DFT results

We ran MS1 on the point defect Re_Si (4-fold site) in benitoite-type BaSi4O9 (1 in 8) and found that its total spin moment per cell is 0.999 Bohr magnetons and its maximum local spin moment is 0.840 Bohr magnetons.

When the point defect V_As[0] in In4N2PAs (P-42m) (32-atom cell, from the pure elements) is calculated with PET-OMAD-S+D3(BJ) (machine-learned potential), the E_form is 0.39 eV.

When the (100) surface of Na2PdSe2 (Cmc21) (3.7 Å film) is calculated with r2SCAN, the surface energy γ is 0.66 J/m^2.

We ran SevenNet-l3i5 (machine-learned potential) on Cs2PdAuO4 (Amm2) and found that its GH is 11.50 GPa, its Young's modulus (Voigt–Reuss–Hill average) is 30.39 GPa, its Poisson's ratio from the Hill-averaged bulk and shear moduli is 0.322, its longitudinal wave speed cL in a polycrystal is 2.879 km/s, its speed of sound (shear waves, polycrystal) is 1.476 km/s and its Debye characteristic temperature from elastic data is 168.6 K.

When BaSrCa2Te8 (P422) is calculated with PET-MAD-S 1.6 (machine-learned potential), the speed of sound (shear waves, polycrystal) is 1.946 km/s and the Debye characteristic temperature from elastic data is 198.2 K.

We ran LDA on a (11-20)-oriented surface of ordered InAs0.4Sb0.6 (R-3m) (8.2 Å film) (remark: doubtful) and found that its mean density of states in a window of roughly ±0.2 eV centred on EF is 0.427 states/eV per atom.

We ran r2SCAN+D3(BJ) on ordered TiCl1.5I1.5 (Amm2) and found that its mean density of states in a window of roughly ±0.4 eV centred on EF is 0.440 states/eV per atom and its maximum local spin moment is 0.004 Bohr magnetons.

When a neutral Cd vacancy in Yb2CdS4 (I41/amd) (28-atom cell) is calculated with HISS, the mean density of states in a window of roughly ±0.4 eV centred on EF is 0.652 states/eV per atom.

We ran AM05 on a neutral Ti-on-V antisite in SrTiVO5 (C2/c) (32-atom cell) and found that its mean density of states in a window of roughly ±0.4 eV centred on EF is 0.328 states/eV per atom, its spin polarization ratio near the Fermi energy is 58.00 %, its total spin moment per cell is 2.902 Bohr magnetons and its maximum local spin moment is 0.677 Bohr magnetons.

When a sheet of Hf4ZrS8Te2 (C2/m) (1 layer) is calculated with r2SCAN+D3(BJ), the E_form is -1.62 eV/atom.

When the point defect V_N[0] (site 3 of 6) in YSc4InN6 (P3m1) (36-atom cell, from the pure elements) is calculated with PBEsol, the E_form is 3.44 eV.

We ran GAM on Ag5Ga4 (I4/mmm) and found that its mean density of states in a window of roughly ±0.2 eV centred on EF is 0.298 states/eV per atom.

We ran PBEsol+DMFT on a (110)-oriented surface of Mn2FeGa (Fm-3m) (8.2 Å film) and found that its largest lasting magnetic moment of any d shell in the paramagnetic regime is 3.366 Bohr magnetons and its max. instantaneous d moment is 3.555 Bohr magnetons.

When Y2ZrIr3 (P63/mmc) is calculated with PET-OMat-S (machine-learned potential) (remark: without LO-TO splitting), the ω_max(Γ) is 233 1/cm.

We ran r2SCAN+D3(BJ) on C substituting for N (site 2 of 6) in HfZrTi4N6 (P3m1) (1 in 24) and found that its substitutional energy is 1.54 eV.

When a (10-10)-oriented surface of TiPd2In (P63/mmc) (11.4 Å film) is calculated with HSE06, the mean density of states in a window of roughly ±0.2 eV centred on EF is 0.420 states/eV per atom.

We ran r2SCAN on the point defect B_i[0] in CaRh6Ge3Sb (P-6m2) (33-atom cell, from the pure elements) and found that its E_form is 1.16 eV.

We ran HSE06+D3 on a 2D sheet of SrO4Cl2 (Ccce) (1 layer) and found that its energy of cleavage is 0.18 J/m^2.

We ran PBEsol on Au substituting for Pt in BaPt2Zn4 (P42/mnm) (1 in 8) and found that its mean density of states in a window of roughly ±0.4 eV centred on EF is 0.309 states/eV per atom.

We ran r2SCAN on Cd substituting for In (site 2 of 2) in In3AlSb4 (I-42m) (1 in 12) and found that its a is 6.431 angstrom, its lattice constant c is 12.97 angstrom, its average distance from the impurity site to the 4 nearest atoms is 2.805 angstrom and its per-atom volume change ΔV/V0 is -0.277 %.

We ran PBEsol on a (11-20)-oriented surface of La2IrAg (R-3m) (8.4 Å film) and found that its mean density of states in a window of roughly ±0.2 eV centred on EF is 0.533 states/eV per atom.

We ran LDA on the (010) surface of Sc2SbBi (Pbcm) (7.2 Å film) and found that its mean density of states in a window of roughly ±0.2 eV centred on EF is 0.192 states/eV per atom.

We ran LDA on a (110)-oriented surface of Hf2ZnIn (P4/mmm) (4.3 Å film) and found that its surface energy γ is 1.76 J/m^2.

When a (110)-oriented surface of B2 ScZn (4.7 Å film) is calculated with HSE06, the mean density of states in a window of roughly ±0.2 eV centred on EF is 1.065 states/eV per atom.

When the point defect In_Ga (5-fold site) in LaGa6 (P4/nbm) (1 in 24) is calculated with LDA (remark: doubtful: it includes the strain energy of another functional's geometry), the substitutional energy is 0.24 eV.

We ran r2SCAN on a (11-20)-oriented surface of NaHgF3 (R3c) (5.9 Å film) and found that its surface energy γ is 0.32 J/m^2.

When the point defect Te_Se in Ni3Bi2Se2 (I213) (1 in 8) is calculated with r2SCAN, the mean density of states in a window of roughly ±0.4 eV centred on EF is 0.335 states/eV per atom.

When the point defect Hf_Al[0] (site 2 of 3) in HfRh6Al5 (C2/m) (36-atom cell) is calculated with PBEsol, the mean density of states in a window of roughly ±0.4 eV centred on EF is 0.415 states/eV per atom.

We ran r2SCAN on the point defect V_Ge[0] (site 1 of 2) in ordered Sn0.5Ge0.2Si0.3 (Imm2) (30-atom cell) and found that its avg. 1NN radial relaxation around the defect (+ outward, − inward) is -0.547 angstrom and its maximum atomic displacement in the host lattice is 2.456 angstrom.

When the (001) surface of scheelite-type BaWO4 (I41/a) (12.5 Å film) is calculated with PBEsol, the calculated E_gap is 4.59 eV.

When the point defect V_Se[0] (3-fold site) in Sn2Se3 (R-3m) (35-atom cell, Sn-rich) is calculated with PET-OMAD-S (machine-learned potential) (remark: doubtful: it includes the strain energy of another functional's geometry), the E_form is 0.59 eV.

We ran N12 on a sheet of Ga6Te4SeS (Cm) (2 layers) and found that its calculated E_gap is 1.42 eV.